Computed values

| Compound | Case | Theory | Remark | Activation energy offset from zirconium self-diffusion by vacancy hopping (migration energy difference minus vacancy binding energy) [eV] |
|---|---|---|---|---|
| substitutional Li on the Zr site in amorphous Ru50Zr50 | avg. over sites | r2SCAN meta-GGA | this method missed its lab check; a learned potential made the glass; some hops end in hardly any well; only 1 site gave a value; sites were chosen for an easy hop of the host's atom | -0.11 |